According to a mean-field microkinetic model on rev-vdW-DF2 (worse than guessing on published processes), thermal ALD Ru on Ru(0001), pulse sequence Ru(PF$_3$)$_5$ → HI → H$_2$ (doses: 10 Pa for 2 s then 100 Pa for 10 s then 100 Pa for 10 s, with 5 s purges) (remark: this model missed its lab check; no growth of Ru; that may be false, as this functional puts deposition too far uphill) has a net Ru atom uptake per ALD cycle at 100 °C of 0.00 atoms/nm², a net Ru atom uptake per ALD cycle at 200 °C of 0.00 atoms/nm², a net Ru atom uptake per ALD cycle at 300 °C of 0.00 atoms/nm² and a net Ru atom uptake per ALD cycle at 400 °C of 0.00 atoms/nm².